First-principles data

[r²SCAN] As4 Ga3 In3 P2 (space group Pm): average volume per atom = 24.6 Å³ per atom
[GGA-PBEsol] Y3PBi2 (space group P-3m1): average volume per atom = 27.2 Å³ per atom
[HSE06] Ca1 O2 Sr1 (space group I41/amd): average volume per atom = 15.6 Å³ per atom
[GGA-PBEsol] Nb3VO8 (space group C2/m): average volume per atom = 12.9 Å³ per atom
[GGA-PBEsol] Al6 Fe5 Mn1 (space group Cmmm): average volume per atom = 11.7 Å³ per atom
[EAM (force field)] Al5 Ti4 (space group I4/mmm): average volume per atom = 17.4 Å³ per atom
[PET-MAD-S 1.6 (machine-learned potential)] Cd4 Mg1 S3 Se2 (space group R3m): average volume per atom = 26.1 Å³ per atom
[BLYP] SrPtAl3 (space group Fmm2): average volume per atom = 22.3 Å³ per atom